Computed values

compound & system & functional & remark & Ir-F distance in the transition state (breaking bond) [Å] & magnitude of the transition state's imaginary frequency (rigid slab) [cm-1] & net Bader charge on the adsorbate in the transition state [e] & zero-point correction to the forward barrier [eV] \\
\hline
reaction IrF6* → IrF5* + F* on Si-terminated IrSi(011) (axes b < a < c) precovered with 7.6 CH3 per nm² & 1.57 nm² cell & rev-vdW-DF2 & the layer rearranges into a higher form than its reference, and a lower one may exist & 2.64 & 35 & -2.28 & 0.00 \\